Computed values

Within r²SCAN+rVV10, a freestanding (011)-oriented ZrO2 thin film 10 cation layers thick, cut from the ferroelectric orthorhombic Pca2_1 phase (polar axis [001], no adsorbates) (remark: not checked against measurements; it may have no barrier to the lower form; only metastable) is found to have an interplanar spacing of cation planes 1 and 2, indexed from the surface the polarization points toward of 1.763 Å, an interplanar spacing of cation planes 2 and 3, indexed from the surface the polarization points toward of 1.764 Å, an interplanar spacing of cation planes 3 and 4, indexed from the surface the polarization points toward of 1.795 Å, an interplanar spacing of cation planes 4 and 5, indexed from the surface the polarization points toward of 1.835 Å, an interplanar spacing of cation planes 5 and 6, indexed from the surface the polarization points toward of 1.779 Å and an interplanar spacing of cation planes 6 and 7, indexed from the surface the polarization points toward of 1.875 Å.